Q: What does DFT-r2SCAN give for AlAs (Pbam)?
A: The bulk modulus is 70 GPa.
In experiments on AlAs (zincblende, F-43m), the bulk modulus is 77 GPa.

Q: What does DFT-r2SCAN give for Li8Sr8Mg2Ga8Al13SiN31 (P1)?
A: The bulk modulus is 127 GPa.

Task: estimate the r2SCAN+rVV10 result for Bi2S (P-3m1).
Answer: bulk modulus 38 GPa

Q: What does DFT-r2SCAN give for ScRh2Sb (I4/mmm)?
A: The bulk modulus is 171 GPa.

Task: estimate the r2SCAN+rVV10 result for NiHfF7 (P2_1).
Answer: bulk modulus 69 GPa

Q: What does DFT-r2SCAN give for Ca2PaN3 (C2/c)?
A: The bulk modulus is 131 GPa.

Q: What does DFT-r2SCAN give for InSi2N3 (Cmc2_1)?
A: The bulk modulus is 201 GPa.

Task: estimate the DFT-r2SCAN result for CsSrTaO4 (Pnma).
Answer: bulk modulus 51 GPa

Task: estimate the DFT-r2SCAN result for Ru2MnGe (Fm-3m).
Answer: bulk modulus 237 GPa

Q: What does DFT-r2SCAN give for Sr2ZnTiO5 (Ima2)?
A: The bulk modulus is 116 GPa.

Q: What does r2SCAN+rVV10 give for Mn2Sc2SiO12 (P-1)?
A: The bulk modulus is 16 GPa.

Task: estimate the DFT-r2SCAN result for Ni2CuZn2Ga (P4/mmm).
Answer: bulk modulus 157 GPa

Q: What does r2SCAN+rVV10 give for Th5Au2Bi (I4/mcm)?
A: The bulk modulus is 87 GPa.

Q: What does r2SCAN+rVV10 give for HfI4 (C2/c)?
A: The bulk modulus is 12 GPa.

Q: What does r2SCAN+rVV10 give for KSr2Ni5Ge5 (Amm2)?
A: The bulk modulus is 44 GPa.

Task: estimate the DFT-r2SCAN result for CsSc4Ir12Be2Ge2 (I4/mmm).
Answer: bulk modulus 104 GPa